Simulation summary

Formula; Space group; Theory; Result
Ti3Ta2VN6; Amm2; rev-vdW-DF2; cell volume per atom 9.7 Å^3/atom
GeLa; Cmcm; DFT (PBEsol); "theoretical density 6.186 g cm⁻³; average nearest-neighbor distance ⟨dNN⟩ 3.096 angstrom; lattice parameter a 3.579 angstrom; unit cell dimension b 7.958 angstrom; lattice constant c 7.976 angstrom; mean distance d_avg of the 6 nearest atoms from the La site 3.116 angstrom"